1. TiN(001)/m-HfO<sub>2</sub>(010)/TiN(001) (+3.7 O/nm²), Ti atom (bonded to 4 N at 1.94 to 2.15 Å and 1 O at 1.95 Å; 2.2 Å from the defect's centre; in the electrode's outer plane) at an N vacancy (in the electrode's outer plane) in a stack: DFT-r2SCAN (remark: one small model of the interface) Bader partial charge q of titanium (ground state) 1.84 e
2. beta-Si<sub>3</sub>N<sub>4</sub> in P6<sub>3</sub>/m, Pt<sub>i</sub> center, net spin 1 μB at charge +1 and 0 μB at charge 0: DFT-HSE06 mass-weighted displacement ΔQ between charge states +1 and 0 10.04 amu^½ Å, largest shift in atomic position between the relaxed +1 and 0 charge states 0.69 Å
3. a-In-Zn-O (In:Zn = 1:1) containing an O_i defect, at a site where it rests at charge 0 as a peroxide ion, with O bonded to Zn at 2.04 Å, In at 2.19 Å, In at 2.21 Å, and O bonded to Zn at 2.16 Å, In at 2.23 Å: DD-PBE0 (remark: a learned potential made the glass; not checked against measurements, and a related check on crystals missed; a single hole may be bound too weakly; one site in one model) U_eff -0.16 eV
4. monoclinic HfO2 in P21/c, interstitial Li, charge 0, spin 1/2, about C1 symmetry: r2SCAN on HSE06 geometries (remark: this charge is never the stable one) total spin-up minus spin-down population of the Hf atoms 0.64 electrons, total spin-up minus spin-down population of the Li atoms 0.01 electrons, total spin-up minus spin-down population of the O atoms 0.36 electrons
5. alpha-quartz SiO<sub>2</sub>, C<sub>Si</sub> center, net spin 1 μB at charge +1 and 0 μB at charge 0: DFT-HSE06 (+/0) donor level above the valence band 0.82 eV, donor ionization energy (+/0) 7.00 eV
6. Cu<sub>2</sub>O(100) with 5.6×10¹⁴ cm⁻² bridging OH (copper native oxide model), reaction [C4H9S]* + MoCl5 → Cl* + [C4H9S]MoCl4 at a full inhibitor layer of butanethiol (bound by BuSH + OH* → C4H9S* + H2O; 5.6 per nm²), 1.43 nm² cell, gas at 10 Pa: transition-state theory on r2SCAN+rVV10 (remark: not checked against measurements; a higher saddle may lie on the way; a surface atom is drawn up, over an unknown barrier; from a constrained structure, not a true saddle; includes a rearrangement of the surface; the top may be a constrained point on the way into the layer; with estimated vibrations) base-10 logarithm of the reactive sticking coefficient, 400 °C -14.9
7. amorphous In-Ga-Zn oxide (In:Ga:Zn = 1:3:6), O atom (bonded to 1 In and 3 Zn; 2.64 Å from the defect) at an O vacancy (charge 0; the missing O was bonded to 1 Ga and 3 Zn; nearest metals Zn at 1.4 Å, Zn at 1.6 Å, Zn at 2.0 Å, Ga at 2.5 Å and Zn at 2.9 Å): DFT-r2SCAN (remark: such values missed their lab check; a learned potential made the glass; the sign means little, as η is near 1) ¹⁷O quadrupolar coupling constant C_Q -1.17 MHz, EFG asymmetry parameter η 0.91
8. a-Al<sub>2</sub>O<sub>3</sub> on a-In<sub>3</sub>GaZn<sub>2</sub>O<sub>8</sub>, In atom (bonded to 5 O at 2.06 to 2.38 Å; 3.8 Å from the defect's centre; 5.0 Å into the amorphous In3GaZn2O8 from the interface) at an O vacancy with added 2 H (charge +4; 2.0 Å into the amorphous In3GaZn2O8 from the interface) in a stack: DFT-HSE06 (remark: one small model of the interface; includes a wider rearrangement of the stack; the passivant doesn't stay bonded at the defect) IAO atomic charge of indium in the electronic ground state 1.16 e
9. V_O+2H complex in a-InZnO (In:Zn = 1:3), 7 sampled sites that can trap electrons, Fermi level at the conduction band minimum: DFT-HSE06 (remark: a learned potential made the glass; not checked against measurements) proportion of sites with a stable charge of +2 100 %
10. bare TiN(100) surface, tricarbonyl(trimethylenemethane)ruthenium adsorbed on a full inhibitor layer of 3-hexyne (bound by hexyne → C6H9* + ½ H2; 2.8 per nm²), less one molecule per cell,, 1.78 nm² cell: transition-state theory on r2SCAN+rVV10 (remark: not checked against measurements; its electronic state is in doubt; with estimated vibrations) Arrhenius activation energy for molecular desorption (250 °C) 0.86 eV, log10(A<sub>des</sub> / s⁻¹) for molecular desorption at 250 °C 19.7, log10 of the molecular desorption rate constant in s⁻¹ at 150 °C 9.4, log10 of the molecular desorption rate constant in s⁻¹ at 250 °C 11.4, log10 of the molecular desorption rate constant in s⁻¹ at 350 °C 12.7
11. an isolated pair of neutral H and As atoms, lowest electronic state found, classical scattering by the repulsive part of the potential, by centre-of-mass energy: scalar-relativistic ωB97M-V (remark: not checked against measurements) transport cross section at 100 eV 0.884 Å², transport cross section at 300 eV 0.382 Å², transport cross section at 1000 eV 0.135 Å², transport cross section at 3000 eV 0.0427 Å²
12. single gas-phase pair of neutral F and Al atoms, lowest electronic state found, head-on collision, by centre-of-mass energy: scalar-relativistic CCSD(T) (remark: not checked against measurements) minimum interatomic separation R<sub>min</sub> in a collision at 1000 eV 0.3227 Å, minimum interatomic separation R<sub>min</sub> in a collision at 3000 eV 0.1918 Å
13. thermal atomic layer deposition of iridium on the Ir(111) surface from Ir(Me-amd)(CO)<sub>2</sub> and O<sub>2</sub>, doses: 10 Pa for 2 s then 100 Pa for 10 s, with 5 s purges, Me-amd: N,N'-dimethylacetamidinate: a mean-field microkinetic model on optB88-vdW//rev-vdW-DF2 (worse than guessing on published processes) (remark: this model missed its lab check; the model has no sink for the precursor's carbon, so any that stays limits growth) bottom of the ALD process temperature window, scan of 50–400 °C 275 °C
14. alpha-GaN, Sc<sub>Ga</sub>–V<sub>N</sub>, net spin 0 μB at charge +1 and 1 μB at charge 0: HISS (remark: such values missed their lab check) spectral width of the emission at T = 0 K (h⁺ capture, initial q = 0) 0.41 eV
15. diamond cubic Si, Zn<sub>Si</sub>–Cu<sub>i</sub>, charge +1, spin 1, about C3v symmetry, nucleus: Cu with 1 Zn at 2.34 Å and 6 Si at 2.55 to 2.58 Å, part of the defect, 2.58 Å from the atom with the most spin: DFT-HSE06 (remark: transition-metal guests' couplings missed their lab check; the ground state is unsure; probably depends on the cell's size; much of the isotropic part may be the PAW potential's error; the orbital term is left out, and may be large) ⁶³Cu isotropic hyperfine constant -82.9 MHz
16. vacant O site near the boundary between non-crystalline SiO<sub>2</sub> and non-crystalline InGaZnO<sub>4</sub>, 3.0 Å into the amorphous SiO2 from interface 2, at a site bonded to 2 Si: TASK (remark: one site in one model; shallow levels aren't counted) Fermi-level-independent charge state in the band gap of amorphous InGaZnO<sub>4</sub> 2 e
17. AlF<sub>3</sub> in its bulk form in R-3c, etch reaction AlF3(s) + 2 PMe3(g) → AlF3(PMe3)2(g): RPBE//r2SCAN+rVV10 (remark: only r2SCAN+rVV10 has a lab check's verdict) energy change of the overall reaction per etched atom 0.21 eV
18. 4H-SiC, Cu<sub>Si</sub> center, 4H polytype, charge -1, spin 1, on the hexagonal site of Si, about C3v symmetry, nucleus: C with 4 Si at 1.88 to 1.90 Å, 4.76 Å from the atom with the most spin, mean of 6 alike: r2SCAN on HSE06 geometries (remark: not fully relaxed; in a test radical the isotropic part was over 25% off the all-electron value) A<sub>iso</sub>(¹³C) 7.19 MHz, ¹³C anisotropic hyperfine parameter b (A∥ = a + 2b) 2.09 MHz
19. O-site N dopant in a-InGaZnO<sub>4</sub> (270 K/ps quench), at an O site originally bonded to Ga at 1.82 Å, In at 2.14 Å, In at 2.32 Å: DD-PBE0 (remark: a learned potential made the glass; not checked against measurements, and a related check on crystals missed; a single hole may be bound too weakly; one site in one model) donor ionization energy (+/0) 0.66 eV, (0/-) acceptor level below the conduction band 1.36 eV, (+/0) donor level above the valence band 2.76 eV, acceptor ionization energy (0/-) 2.06 eV
20. Σ33 (441)[1-10] symmetric tilt grain boundary in fcc Cu: LAK + Landauer transport (remark: the same calculation in r2SCAN missed its lab check; a lower structure may exist; may depend on the cell's size) resistance-area product 0.224 fΩ m², mean reflection coefficient for electrons 20.6 %, Landauer G/A 0.9217 ×10¹⁵ S/m²
21. polar orthorhombic (Pca21) HfO2 with Pb on 6.25% of the cation sites and compensating vacancies on 3.12% of the O sites, stress-free, one quasi-random Hf30Pb2O62 cell, uniform polarization reversal with the polar and spacer layers swapping roles: DFT (LDA) (remark: not checked against measurements) energy barrier for polarization reversal 79.7 meV per formula unit, E<sub>reversed</sub> − E<sub>initial</sub> (dopants fixed in place) 59.8 meV per formula unit, c-axis spontaneous polarization, half the polarization change on switching 50.7 μC cm⁻²
22. wurtzite ZnO in P6<sub>3</sub>mc, N<sub>i</sub> center, charge +2, spin 1/2, about Cs symmetry, nucleus: N with 2 O at 1.33 to 1.36 Å and 1 Zn at 1.97 Å, part of the defect and with the most spin: DD-PBE0 on HSE06 geometries (remark: this charge is never the stable one) isotropic hyperfine parameter A<sub>iso</sub> of ¹⁴N 43.2 MHz, nitrogen-14 anisotropic hyperfine parameter (A∥ − a)/2 40.9 MHz, e²Qq/h (¹⁴N) 5.07 MHz, local spin population from Voronoi analysis 0.656 electrons
23. transition state for gas-phase oxidative addition of CH<sub>3</sub>CH<sub>2</sub>I to Co(CO)<sub>3</sub> to give Co(C<sub>2</sub>H<sub>5</sub>)I(CO)<sub>3</sub>, doublet path: ωB97X-D3(BJ) imaginary frequency magnitude 374 cm⁻¹, Hirshfeld charge of the first reactant fragment -0.05 e, net unpaired spin population on the atoms from the first reactant 0.61
24. excess Cu atom in non-crystalline Cu<sub>50</sub>Ta<sub>50</sub>, relaxed from the largest voids, mean over sites: DFT-r2SCAN (remark: not checked against measurements; a learned potential made the glass) solution energy relative to bulk Cu 0.53 eV, saddle-point solution energy of the lowest-barrier hop vs. bulk Cu 1.45 eV